Computed values

With r2SCAN+U shifted to the HSE06 gap, we obtain for rhombohedral Fe(SO4)2 in R3 a refractive index for 589 nm light polarised normal to the c axis of 1.70 and a n_c(589 nm) of 1.24.
With DFT (r2SCAN), we obtain for orthorhombic Sc2PtGa3 in Fmmm an electronic density of states at the Fermi level N(E_F) of 0.45 per eV per atom.
With DFT (r2SCAN), we obtain for CeSmN2 in R-3m a principal EFG component V_zz at the N site of 0.16 ×10²¹ V/m², an EFG asymmetry parameter η at the N site of 0.00, an absolute value of eQV_zz/h at the nitrogen nucleus of 0.079 MHz and a highest N NQR frequency of 0.059 MHz.
Calculations on monoclinic BaSiS3 in C2/c with r2SCAN+rVV10 yield a C11 of 45.2 GPa, a C12 of 22.7 GPa, a C13 of 29.1 GPa, a C22 of 43.6 GPa, a C23 of 29.0 GPa and a C33 of 73.8 GPa.